Calculated properties

At the r²SCAN+U level, cubic Li$_{6}$CoF$_{8}$ in No. 225 shows a minimum Co–F interatomic distance of 2.00 Å and a minimum Li–F interatomic distance of 2.04 Å. According to r²SCAN+rVV10, cubic Cs$_{2}$CuCmBr$_{6}$ in No. 225 has a cell volume per atom of 33.0 Å^3/atom. According to r2SCAN meta-GGA, hexagonal TiCrGaC in No. 187 has an average on-site plus induced spin moment μ$_{s}$ per Cr of 1.72 μ_B. At the r²SCAN+rVV10 level, C8H7BrClNO in P21/c shows a magnitude of C$_{Q}$(N) of 3.51 MHz, a highest N NQR frequency of 3.01 MHz, an electric field gradient (EFG) V$_{zz}$ at bromine nuclei of 77.5 ×10²¹ V/m², a Br-site field-gradient asymmetry parameter of 0.03, a magnitude of C$_{Q}$(Br) of 578 MHz and a highest Br NQR frequency of 289 MHz.